Compound; Space group; Theory; Binding energy of a hydrogen-like donor [meV]; Orbital radius of a hydrogen-like donor [Å]; Static permittivity that screens a point charge
monoclinic LiLu2CuSe4; #6; r2SCAN+rVV10; 74.8; 7.7; 12.8
rhombohedral RbYO2; #166; DFT (r2SCAN); 74.68; 7.1; 13.8
orthorhombic NaBiS2; #67; r2SCAN+rVV10; 1.7; 67.4; 64.6
tetragonal Cd2InGaGe2N6; #122; DFT (r2SCAN); 12.9; 47.5; 11.8
NaHg2InS4; I-42m; DFT (r2SCAN); 11.6; 44.4; 13.9
orthorhombic BaZrSeS2; #62; r2SCAN+rVV10; 0.9; 103.0; 74.7
LiLu3Cu2S6; P31m; DFT (r2SCAN); 117.9; 4.7; 12.9
monoclinic Ag2InGaTe2Se2; #5; r2SCAN+rVV10; 7.9; 77.8; 11.6
cubic Bi2ZnS4; #227; DFT (r2SCAN); 4.4; 69.7; 23.4
Ca4Ga7AlO16; Pmn21; DFT (r2SCAN); 30.5; 16.8; 13.9
orthorhombic MgTiN2; #43; DFT (r2SCAN); 1.8; 46.7; 86.1
orthorhombic HgSO4; #31; r2SCAN+rVV10; 60.23; 11.0; 11.4
monoclinic Li3HgZn2In3S9; #8; DFT (r2SCAN); 6.8; 45.8; 23.2
β-NaFeO2-type CdGeN2; -; DFT (r2SCAN); 17.1; 37.0; 11.4
rhombohedral MgSi2C2; #166; DFT (r2SCAN); 24.8; 19.4; 14.6
Ga2S3; I-42d; DFT (r2SCAN); 41.7; 17.9; 9.6
BaHfW2O6; Amm2; DFT (r2SCAN); 135.3; 5.0; 10.6
HfGe4O10; Pnnm; DFT (r2SCAN); 24.1; 18.3; 16.2
tetragonal CdZnGe2P4; #82; DFT (r2SCAN); 21.9; 25.5; 12.8
rhombohedral RbTbS2; #166; DFT (r2SCAN); 96.7; 6.9; 11.2
monoclinic Cd2GaAlAs2S2; #4; DFT (r2SCAN); 16.3; 41.9; 10.5
tetragonal LiIn2Al2As3Se2; #119; r2SCAN+rVV10; 18.5; 37.9; 10.3
trigonal Sr3SnSe2S2; #144; r2SCAN+rVV10; 40.5; 12.1; 14.3
orthorhombic Sr5Sn2As6; #55; r2SCAN+rVV10; 7.2; 58.2; 17.0
Pb2YSbO6; P2/c; DFT (r2SCAN); 2.7; 48.6; 55.9
orthorhombic SrGa2O4; #62; DFT (r2SCAN); 22.3; 21.1; 15.2
monoclinic Mg2SbN3; #12; DFT (r2SCAN); 10.7; 36.7; 18.4
rhombohedral NaLiBi2Se4; #166; r2SCAN+rVV10; 1.7; 84.4; 53.3
triclinic Sr3Pb4Cu2S8; #2; DFT (r2SCAN); 1.1; 86.3; 77.4
trigonal Rb4In2SnTa2O12; #164; DFT (r2SCAN); 24.0; 15.9; 18.6
hexagonal Zn3BN3; #176; DFT (r2SCAN); 69.9; 12.0; 8.6
orthorhombic BaHfSe3; #62; r2SCAN+rVV10; 1.8; 75.5; 54.6